DFT results

[hybrid DFT (HSE06)] rutile stannic oxide in P4₂/mnm, no. 136, Al(Sn)–Nb(Sn) complex: complex binding energy (positive = bound) for Fermi level at the valence band maximum = -0.13 eV, complex binding energy (positive = bound) for Fermi level in the middle of the gap = 0.52 eV, complex binding energy (positive = bound) for Fermi level at the conduction band minimum = 0.52 eV, complex binding energy (positive = bound) for neutral pair from neutral constituents = 2.61 eV
[r²SCAN+U] Y₀.₁₂₅Ca₀.₈₇₅VO₃ in Pnma, no. 62, random mixed crystal: ΔH_f = -2.99 eV per atom